Computed values

Crystal & Symmetry & System & Method & Result \\
\hline
(101) Co$_3$Ni$_2$Pd surface & No. 123 & 4.9 Å thick film & PBEsol+DMFT & max. long-lived d moment (PM state) 1.581 μ_B; largest instantaneous d-shell magnetic moment 1.878 μ_B; m*/m$_{band}$ 3.740 \\
As$_2$PtRb$_2$ & No. 63 & - & PBEsol & average volume per atom 29.9 Å³/atom \\
Al$_8$GeIr$_2$ & No. 12 & point defect Sn$_{\mathrm{Al}}$ (15-fold site), 12.5% Sn doping & mBEEF & average DOS within approximately ±0.4 eV of the Fermi level 0.207 states/eV per atom \\
As$_2$CaO$_8$Zr & No. 12 & - & BEEF-vdW & average volume per atom 14.9 Å³/atom \\
α-NiMoO4 & C2/m & Nb substituting for Mo (site 1 of 2), 1 in 4 & r²SCAN & substitution energy E$_{sub}$ -0.87 eV \\
(110) strontium peroxide surface & No. 71 & 9.1 Å thick film & PBEsol & surface energy σ 0.46 J m-2 \\
(010) Cd$_2$Cs$_2$SnTe$_4$ surface & No. 12 & 7.0 Å thick film & HSE06 & IP 3.33 eV \\
arsenic tritelluride & No. 2 & point defect P$_{\mathrm{Te}}$ (6-fold site), on 1 of 21 sublattice sites & rVV10 & substitution energy E$_{sub}$ 0.68 eV \\